Within r2SCAN, Ti₂ZnC MAX phase is found to have a ħω_max of 84 meV. Ti₂AlC MAX phase in P6₃/mmc, no. 194 was studied in r2SCAN, where its ħω_max equals 85 meV. Within r2SCAN, BaAg₂ in P6/mmm, no. 191 is found to have a ħω_max of 17 meV. W₂N in P6₃/mmc, no. 194 was studied in r2SCAN, where its ħω_max equals 76 meV. Within r2SCAN, Y₂RuPd in P4/mmm, no. 123 is found to have a ħω_max of 27 meV. Within r2SCAN, Hf₄BiAsP₂ in P6̄m2, no. 187 is found to have a ħω_max of 49 meV. LaCu2Ge2 in I4/mmm was studied in r2SCAN, where its ħω_max equals 29 meV. HfZr₃N in Pm3̄m, no. 221 was studied in r2SCAN, where its ħω_max equals 63 meV. Ba₂Bi in I4/mmm, no. 139 was studied in r2SCAN, where its ħω_max equals 13 meV. Hf₄CN₃ in Pm3̄m, no. 221 was studied in PBEsol + SOC, where its ħω_max equals 79 meV. Within r2SCAN, Ho₂OsGe₂ in C2/m, no. 12 is found to have a ħω_max of 34 meV. Ca₃Ga₅ in Cmcm, no. 63 was studied in r2SCAN, where its ħω_max equals 28 meV.